When Ba2ZrO4(001) contacted by Ti5Si4(001) is calculated with r²SCAN+rVV10 with HSE06 band edges (remark: this method failed a lab check: a barrier's change between two metals on one substrate), the n-type barrier height is 0.274 eV and the p-type barrier height is 4.34 eV.

We ran DFT (r2SCAN) on 2H-SiC in P63mc and found that its formation energy from the elements is -0.29 eV atom⁻¹. As measured, SiC (phase not stated) has a formation enthalpy of -65.3 kJ/mol, or -0.338 eV/atom (298 K, marked uncertain).

When YCu5(10-10) on an YGa2(11-20) substrate is calculated with r²SCAN+rVV10, the W_sep is 2.87 J/m2, the shortest nearest-neighbor distance across the interface is 2.35 Å and the contact potential difference Φ(YCu5) − Φ(YGa2) is -0.0933 eV.

When Pd(111) on a Cu2HgSiS4(010) substrate is calculated with r²SCAN+rVV10, the shortest nearest-neighbor distance across the interface is 2.30 Å and the interface dipole is 0.312 eV.

When AlSb(110) on a LiB3O5(100) substrate is calculated with r²SCAN+rVV10, the W_sep is 0.795 J/m2, the shortest nearest-neighbor distance across the interface is 1.81 Å and the interface dipole is 1.05 eV.

When P2/c MgWO4(110) on F-43m BN(110) is calculated with r²SCAN+rVV10 with HSE06 band edges, the hole barrier from MgWO4 into BN is -1.56 eV and the electron barrier from BN into MgWO4 is -2.54 eV.

When KTaO3/Ba0.5Pb0.5Sn0.25Ti0.75O3 on a (001) Ba0.5Pb0.5Sn0.25Ti0.75O3 substrate is calculated with a dielectric-dependent hybrid + SOC (remark: this method failed a lab check: barrier for electrons), the electron barrier from KTaO3 into Ba0.5Pb0.5Sn0.25Ti0.75O3 is -0.296 eV.

We ran r²SCAN+rVV10 on HfN(100) on a K2HgO2(001) substrate and found that its shortest nearest-neighbor distance across the interface is 1.84 Å and its interface dipole is 0.422 eV.